[r²SCAN] Sc3Au2Sn3 (P-62m): imaginary part of the dielectric constant due to interband transitions at 0.5 eV = 47, imaginary part of the dielectric constant due to interband transitions at 0.75 eV = 61, imaginary part of the dielectric constant due to interband transitions at 1 eV = 40, imaginary part of the dielectric constant due to interband transitions at 1.25 eV = 25, imaginary part of the dielectric constant due to interband transitions at 1.5 eV = 26, imaginary part of the dielectric constant due to interband transitions at 2 eV = 20
[r²SCAN] CaHfTaIr2 (I-4m2): imaginary part of the dielectric constant due to interband transitions at 3 eV = 11, imaginary part of the dielectric constant due to interband transitions at 5 eV = 11
[r²SCAN] monoclinic Zr2V3Si4 (zirconium vanadium silicide) (P2_1/c): imaginary part of the dielectric constant due to interband transitions at 3 eV = 13, imaginary part of the dielectric constant due to interband transitions at 5 eV = 10
[r²SCAN] orthorhombic YGe2 (yttrium germanide) (Cmcm): imaginary part of the dielectric constant due to interband transitions at 3 eV = 11, imaginary part of the dielectric constant due to interband transitions at 5 eV = 11
[r²SCAN] tetragonal Mn-Ta-Al compound Mn2TaAl (P4/mmm): imaginary part of the dielectric constant due to interband transitions at 0.5 eV = 36, imaginary part of the dielectric constant due to interband transitions at 0.75 eV = 35, imaginary part of the dielectric constant due to interband transitions at 1 eV = 35, imaginary part of the dielectric constant due to interband transitions at 1.25 eV = 27, imaginary part of the dielectric constant due to interband transitions at 1.5 eV = 22, imaginary part of the dielectric constant due to interband transitions at 2 eV = 18
[r²SCAN] rhombohedral Sc-Ni-Ir-Cu compound Sc4NiIrCu2 (R-3m): imaginary part of the dielectric constant due to interband transitions at 0.5 eV = 97, imaginary part of the dielectric constant due to interband transitions at 0.75 eV = 31, imaginary part of the dielectric constant due to interband transitions at 1 eV = 12, imaginary part of the dielectric constant due to interband transitions at 1.25 eV = 7.3, imaginary part of the dielectric constant due to interband transitions at 1.5 eV = 8.9, imaginary part of the dielectric constant due to interband transitions at 2 eV = 10
[r²SCAN] Ba2Ag5Zn5 (Amm2): imaginary part of the dielectric constant due to interband transitions at 0.5 eV = 108, imaginary part of the dielectric constant due to interband transitions at 0.75 eV = 64, imaginary part of the dielectric constant due to interband transitions at 1 eV = 47, imaginary part of the dielectric constant due to interband transitions at 1.25 eV = 30, imaginary part of the dielectric constant due to interband transitions at 1.5 eV = 24, imaginary part of the dielectric constant due to interband transitions at 2 eV = 14
[r²SCAN] rhombohedral Hf (R-3m): imaginary part of the dielectric constant due to interband transitions at 3 eV = 14, imaginary part of the dielectric constant due to interband transitions at 5 eV = 7.0